- CdF$_{6}$MnPb [P312]: WC formation energy per atom -2.18 eV atom⁻¹
- SrLaAsSe [P2/m]: DFT (PBEsol) ΔE relative to the R3m configuration 11.98 meV per atom
- AlN$_{4}$P$_{4}$Sb$_{7}$ [P3m1], constrained to the In$_{7}$AlN$_{4}$P$_{4}$ lattice: DFT-LDA density of electronic states g(E) within roughly 0.4 eV on either side of the Fermi level 0.341 states/eV per atom
- In2B2N3P [Imm2]: hybrid DFT (HSE06) computed lowest direct band-gap energy E$_{dir}$ 0.972 eV
- C$_{4}$TaW$_{2}$Zr [C2/m], under 1.5 GPa pressure: DFT-LDA density of electronic states g(E) within roughly 0.2 eV on either side of the Fermi level 0.243 states/eV per atom
- rhombohedral KNbO$_{3}$ [R3m], ε$_{biax}$ = -1% in the (10$\bar{1}$0) plane: PET-OMat-S (machine-learned potential) E(ε) − E(0) 0.466 meV per atom, mean in-plane stress σ$_{∥}$ (positive = tensile) -0.998 GPa
- PoS$_{2}$Sn$_{6}$Te$_{3}$ [C2/m]: DFT (r2SCAN) shortest Po nearest-neighbour distance 3.179 angstrom, distance from Po to its farthest first-shell neighbor 3.200 angstrom
- AgAu$_{2}$Cu$_{2}$Ga$_{2}$ [C2/m]: BEEF-vdW (remark: doubtful: it includes the strain energy of another functional's geometry) formation energy per atom -0.04 eV atom⁻¹